InGa4P2N2Sb [Imm2]; SCAN+rVV10 (remark: doubtful: it includes the strain energy of another functional's geometry); energy of mixing from InGa4P4Sb and InGa4N4Sb in the Imm2 structure: 126.9 meV/atom
Ag2 Al1 F5 [Immm]; DFT (PBEsol); lowest optical phonon at the zone centre (negative if imaginary): 75.10 cm⁻¹
Ag3 Au2 Mg4 [P3̄m1], Cd dopant on an Ag site (14-fold site), 1-in-12 replacement; hybrid DFT (HSE06); substitution energy: -0.05 eV
H1 I2 La1, neutral H-site vacancy in a sheet, 64-atom simulation cell; DFT (PBEsol); ionization potential: 4.18 eV
Fe2 Pd3 Pt4 [C2/m], (001) facet, 15.4 Å thin film; DFT (r2SCAN); work function: 4.73 eV
Ag1 C1 Ca2 Ni1 [P4/mmm]; TM; density of states within about 0.4 eV of the Fermi level: 0.394 states/eV per atom
Al1 Ir1 Ta1 [P6̄2m], (101̄0) facet, 19.3 Å thin film; hybrid DFT (HSE06) (remark: doubtful: it includes the strain energy of another functional's geometry); surface energy: 2.85 J/m2
Cl6 Cs2 Cu1 Pd1 [I4/mmm], I dopant on a Cl site (next to 1 Cu), 1-in-24 replacement; hybrid DFT (HSE06); density of states within about 0.4 eV of the Fermi level: 0.186 states/eV per atom